Formula; Symmetry; Theory; Remark; Calculated VBM–CBM gap [eV]; experiment
Sr3Au6Ge2Si; P-3m1, No. 164; HSE06; -; 0.00; -
Nd2CoMnO6; P21/c, No. 14; HSE06; 4f levels left out; 2.47; -
ScHf5Zr2; Fmm2, No. 42; r²SCAN; -; 0.00; -
Fe3Pt4Zn; Pmmm, No. 47; r²SCAN; -; 0.00; -
MnNbF6; Fm-3m, No. 225; GW (G0W0@r²SCAN); -; 3.64; -
Rb2LaMg3F12; R-3m; HSE06; -; 0.19; -
6H-Ba3NdRu2O9; -; HSE06; 4f levels left out; 1.46; -
Tl3Zn2VF9; P-3m1, No. 164; HSE06; -; 2.56; -
Cs3SrCu2Br9; P-3m1, No. 164; HSE06; -; 0.64; -
Mg3Bi2; R-3c; HSE06; -; 0.00; Mg3Bi2 (amorphous): optical gap = 0.15 eV (film, possibly lowered by composition fluctuations, optical measurements)
Sc3HfAg2; P4/mmm, No. 123; r²SCAN; -; 0.00; -
Hf3Pt4Bi2Sb2; I-42m, No. 121; HSE06; -; 0.69; -